## Na$_{2}$Al$_{2}$OSe$_{3}$ (C2)
r2SCAN+D4 results
formation enthalpy: -1.58 eV atom⁻¹

## SnHfO$_{3}$ (R3m)
GGA-PBEsol results
formation enthalpy: -2.56 eV atom⁻¹

## CrAl3 (I4/mmm)
AM05 results
remark: not the ground state
mean density of states in a window of roughly ±0.2 eV centred on E$_{F}$: 0.591 states/eV per atom
Fermi-surface average of v$_{F}$: 1.948 10⁵ m/s
DOS spin polarization near E$_{F}$: 64.48 %
largest single-site spin moment (m$_{max}$): 1.075 μB

## As2S2Se (R-3m)
SG4 results
calculated minimum direct band gap: 0.924 eV

## HfS$_{2}$ (R$\bar{3}$m), +0.5% [0001] uniaxial strain
GW (G0W0 from r2SCAN) results
calculated minimum direct band gap: 3.373 eV

## CaTe (P6$_{3}$/mmc)
PBEsol+SOC results
calculated minimum direct band gap: 1.488 eV

## BaLaPt$_{2}$Bi$_{2}$ (P$\bar{3}$m1)
GGA-PBEsol results
average volume per atom: 28.1 Å³ per atom

## In3Al2P4Sb (Imm2)
r2SCAN meta-GGA results
remark: without LO-TO splitting
highest phonon wavenumber at q = 0 (without LO–TO splitting): 410 1/cm

## TiPdNiGa (F$\bar{4}$3m)
HSE06 hybrid DFT results
remark: without LO-TO splitting
highest phonon wavenumber at q = 0 (without LO–TO splitting): 230 1/cm

## CsMgAgS$_{2}$ (Cmme), under biaxial strain of -3% in the (010) plane
AM05 results
strain energy E$_{s}$: 8.091 meV/atom
mean biaxial stress (tension positive): -1.667 GPa

## BaCaIr$_{2}$Ge$_{6}$ (Amm2)
GGA-PBEsol results
elastic Debye temperature θ$_{D}$: 282.8 K

## Co$_{4}$Ni$_{4}$As$_{3}$P (I4mm)
WC results
calculated E$_{gap}$: 0.00 eV

## Cs$_{4}$RbCuO$_{2}$Te (P4/mmm)
GGA-PBEsol results
remark: doubtful
hole conductivity effective mass (directional harmonic mean): 2.099 m_e

## ScPt$_{2}$Zn (Fmmm)
GGA-PBEsol results
remark: doubtful: it relaxed to a cell whose proportions differ from the given one's by over 8%
average volume per atom: 15.3 Å³ per atom

## Y$_{2}$AlGaN$_{4}$ (C2/m)
GGA-PBEsol results
formation enthalpy: -1.13 eV atom⁻¹

## LiIBr2 (P63/mmc)
HSE06 hybrid DFT results
calculated E$_{gap}$: 1.93 eV

## Pb$_{4}$S$_{3}$Se (Pmmm)
DFT-LDA results
average volume per atom: 25.7 Å³ per atom

## MnZn$_{3}$Te$_{4}$ (P$\bar{4}$2m), under biaxial strain of -0.8% in the (110) plane
revM11 results
net spin moment: 0.00 μB per atom

## CsRb$_{2}$P (Fm$\bar{3}$m), using the CsRb$_{2}$As cell parameters
PET-OMat-S (machine-learned potential) results
remark: without LO-TO splitting
highest phonon wavenumber at q = 0 (without LO–TO splitting): 83 1/cm

## MgHg$_{5}$Se$_{4}$Te$_{2}$ (P3m1), under biaxial strain of +1% in the (0001) plane
GGA-PBEsol results
remark: without LO-TO splitting
highest phonon wavenumber at q = 0 (without LO–TO splitting): 243 1/cm

## Sr$_{4}$TeSe$_{3}$ (R$\bar{3}$m), using the Ba$_{4}$TeSe$_{3}$ cell parameters
RS-DDH results
calculated E$_{gap}$: 3.12 eV

## AgCu (Pm$\bar{3}$m)
WC results
average volume per atom: 14.2 Å³ per atom

## CaTeF6 (Fm-3m)
r2SCAN+D3(BJ) results
calculated minimum direct band gap: 4.871 eV

## Cs$_{5}$RbAu$_{2}$Br$_{4}$ (C2)
MACE-MPA-0 (machine-learned potential) results
v$_{t}$ (polycrystal): 1.049 km/s
elastic Debye temperature θ$_{D}$: 95.96 K

## CuNbF6 (Fm-3m)
PBE0 results
calculated E$_{gap}$: 3.08 eV

## stannite Ag$_{2}$ZnSnS$_{4}$, under biaxial strain of +0.5% in the (001) plane
optB86b-vdW results
strain energy E$_{s}$: 0.133 meV/atom
mean biaxial stress (tension positive): 0.252 GPa

## WRu$_{3}$ (Pm$\bar{3}$m)
HSE06 hybrid DFT results
remark: doubtful: it includes the strain energy of another functional's geometry
relative energy E$_{rel}$ (reference: P63/mmc structure): 56.92 meV/atom

## TiN (P$\bar{6}$2m)
r2SCAN meta-GGA results
mean density of states in a window of roughly ±0.2 eV centred on E$_{F}$: 0.848 states/eV per atom
direction-averaged ω$_{p}$: 3.630 eV
basal-plane Drude plasma energy ħω_p: 2.792 eV
ħω_p,c: 4.892 eV
bulk resistivity × MFP, directional mean: 9.674 10⁻¹⁶ Ω m²
(ρλ)_ab: 15.92 10⁻¹⁶ Ω m²
experimental value: TiN (Fm-3m): plasma energy 7 eV

## SnP (C2/m)
PET-OMat-S (machine-learned potential) results
remark: doubtful: it includes the strain energy of another functional's geometry
formation enthalpy: 0.04 eV atom⁻¹

## WTa3C4 (Amm2)
GGA-PBEsol results
average volume per atom: 13.5 Å³ per atom

## BeGaAlSe4 (I-4), +1.6% biaxial strain in the (001) plane
r2SCAN meta-GGA results
wavenumber of the lowest-lying optical phonon at the Brillouin zone centre (negative if imaginary): 97.27 1/cm

## HfAuLi2 (F-43m)
r2SCAN meta-GGA results
mean density of states in a window of roughly ±0.2 eV centred on E$_{F}$: 1.229 states/eV per atom
Fermi-surface average of v$_{F}$: 1.487 10⁵ m/s